an O vacancy with added H and F near the interface of amorphous SiO2 on amorphous InGaZnO4 (model 2), 6.6 Å into the amorphous InGaZnO4 from interface 1 | DFT-HSE06 (remark: one site in one model; not checked against measurements) | binding energy (positive if bound) relative to a free H atom and a free F atom (charge 0 before and after) 7.44 eV | binding energy (positive if bound) relative to a free H atom and a free F atom (Fermi level at the CBM of amorphous InGaZnO4) 8.04 eV
gas-phase reaction NbI5 + HCOOH → Nb(HCOO)I4 + HI | PBE0-D3(BJ)//ωB97X-D3(BJ) (remark: the same calculation in ωB97M-V missed its lab check on activation energies; the saddle lies below the separated products) | enthalpic barrier at 298 K from infinitely separated reactants along the singlet reaction path 0.5 kJ mol⁻¹
Ti at the coincidence interface of Ru(0001) with Ti-terminated TiN(111), substituting on the most open Ru site, one solute atom per 1.01 nm², matched at 16:13 surface cells, rotated by 13.9°, TiN strained by 0.3% and 0.3% | DFT-r2SCAN (remark: not checked against measurements; an idealized interface, with no sites tried inside the TiN) | E_seg vs. substitutional solute in bulk Ru (E_seg < 0: segregation favored) 0.28 eV
loss of chlorine from SiClN(C(CH3)(NCH3))(CH3)* to form SiN(C(CH3)(NCH3))(CH3)* and Cl* on the Si-terminated (111) facet of NiSi2 | harmonic transition-state theory on r2SCAN+rVV10//rev-vdW-DF2 (remark: the same calculation in rev-vdW-DF2 missed its lab check on barriers) | log10 of the forward rate constant in s⁻¹ at 200 °C 5.5 | log10 of the forward rate constant in s⁻¹ at 300 °C 6.6 | log10 of the forward rate constant in s⁻¹ at 400 °C 7.5 | log₁₀(k_−1/s⁻¹), reverse step, per site with θ = 1 for each reacting adsorbate, T = 300 °C 5.8
Cu2O(100) surface bearing 5.6 bridging OH groups per nm², representing the native oxide of copper, reaction CoCp2 → Co(C5H5)* + C5H5* (CoCp2 = bis(cyclopentadienyl)cobalt), 1.43 nm² supercell | rev-vdW-DF2//r2SCAN+rVV10 (remark: not checked against measurements) | reaction energy with the products still adsorbed, referenced to the separated reactants 1.12 eV
MoSi2 (moly disilicide) (I4/mmm), suspended (110)-oriented film, 1.81 nm in thickness,, 8 atomic layers thick, [1-1-1] transport direction, T = 300 K | RPBE on rescaled r2SCAN geometries (remark: not checked against measurements) | ballistic-limit G/W 6.86 G₀/nm | Sharvin conductance per unit area 0.291 ×10¹⁵ S/m² | conductance per unit cross section relative to bulk in the ballistic limit 2.00 | conductivity ratio σ/σ_bulk assuming equal, constant relaxation times 1.12
InGaZnO4 (amorphous, low density, 5.53 g/cm³), O atom (neighbours In at 2.12 Å (which has 4 O), In at 2.13 Å (5 O), In at 2.16 Å (5 O), Zn at 2.29 Å (4 O); 2.56 Å from the defect) at interstitial H (charge -1; as H on metal; nearest metals Zn at 1.6 Å, In at 2.0 Å, Zn at 3.2 Å, Zn at 3.3 Å and In at 3.7 Å) | HSE06 on r2SCAN geometries (remark: such values missed their lab check; a learned potential made the glass; usually not the lowest form at this charge) | ¹⁷O quadrupolar coupling constant C_Q 4.27 MHz | η (EFG) 0.57
amorphous form of Ga2O3, Ga atom (neighbours O at 1.83, 1.83, 1.86 and 1.88 Å; nearest metal Ga at 2.87 Å; 3.99 Å from the defect) at interstitial H (charge 0; as a hydroxyl; nearest metals Ga at 2.1 Å, Ga at 2.5 Å, Ga at 2.6 Å, Ga at 3.0 Å and Ga at 3.0 Å) | DFT-r2SCAN (remark: a learned potential made the glass; it may ionize in a larger cell; this form is never the stable one in HSE06) | s-orbital spin population in the atom's PAW sphere 0.005 electrons | p-orbital spin population in the atom's PAW sphere 0.002 electrons | l = 2 spin population in the atom's PAW augmentation sphere 0.000 electrons